crystal & space group & system & method & result \\
\hline
Zn₄SeS₃ & P-43m, #215 & - & hybrid DFT (HSE06) & computed band gap 3.03 eV \\
Ca₂Mg₃Cd & P6₃/mmc, #194 & - & DFT (r2SCAN) & net moment 0.00 μB per atom \\
CaZnGa & Imm2, #44 & - & DFT (r2SCAN) & density 4.69 g/cm³; energy above competing phases -11 meV/atom; cohesive energy 2.62 eV/atom; states at Fermi level 0.32 per eV per atom \\
CaTi₂Al₁₄Si₆ & Fd-3m, #227 & wavelength: 555, thickness: 10 & DFT-PBEsol & yellowness b* 2; chroma C* 3; share of sunlight that a flat surface absorbs 20 %; transmittance of daylight through a film 10 nm thick 13 %; width of the hyperbolic range of photon energy 0.00 eV; contrast of the reflectance between polarisations at 555 nm 0 points \\
Rb₂TlF₃ & I4/mmm, #139 & - & r2SCAN+rVV10 & net moment 0.00 μB per atom \\
orthorhombic potassium calcium trifluoride & Pnma, #62 & - & vdW-DF3-opt2 & net moment 0.00 μB per atom \\
Sr₂ScO₂(AsO₄) & Cmc2₁, #36 & - & DFT (r2SCAN) & density 4.32 g/cm³; energy above competing phases 71 meV/atom; cohesive energy 5.60 eV/atom \\
LaAg(IO3)4 & Cc & - & r2SCAN+rVV10 & volume 15.9 Å³ per atom \\
defect chalcopyrite zinc indium telluride & - & - & r2SCAN+rVV10 & computed Kane energy of the transition across the least direct gap 6.65 eV \\
NaBa₄Nb₃S₁₂ & P1, #1 & - & r2SCAN+rVV10 & computed band gap 2.53 eV \\
Bi₂S₃ (bismuth sulphide) & P6₃mc, #186 & - & r2SCAN+D4 & net moment 0.00 μB per atom \\
Ca₄Bi₂Te₃Br₂ & P-3m1, #164 & - & optB86b-vdW & density 5.02 g/cm³; energy above competing phases 38 meV/atom \\
PtCu₃Be₄ & Im-3m, #229 & - & DFT-PBEsol & logarithmic mean energy of the phonons that couple 16.7 meV; London penetration depth without defects 33 nm; coherence length without defects 276 nm; spread of the superconducting gap over the Fermi surface 25 %; product of λ and the phonons' mean square energy 478 meV² \\
Pt2In3 & P-3m1 & - & DFT (r2SCAN) & energy of formation -0.60 eV per atom \\
KBaSb & P6₃/mmc, #194 & temperature: 300 & Boltzmann equation in PET-MAD, on a structure that the potential relaxed and DFT didn't & mean lattice thermal conductivity at 300 K by the Boltzmann equation in a learned potential 1.01 W/(m K); lattice thermal conductivity in its best direction at 300 K by the Boltzmann equation in a learned potential 1.14 W/(m K); lattice thermal conductivity in its worst direction at 300 K by the Boltzmann equation in a learned potential 0.94 W/(m K); ratio of the best direction's lattice thermal conductivity to the worst's at 300 K by the Boltzmann equation in a learned potential 1.21; mean lattice thermal conductivity with one isotope of each element at 300 K by the Boltzmann equation in a learned potential 1.01 W/(m K); mean width of the phonons, as a share of their frequency, at 300 K by the Boltzmann equation in a learned potential 3.6 % \\
BeTiO3 & Cmcm & - & hybrid DFT (HSE06) & electronic permittivity 4.62; lowest optical vibration at Γ -96 cm⁻¹; highest vibration at Γ, with the longitudinal shift 1192 cm⁻¹ \\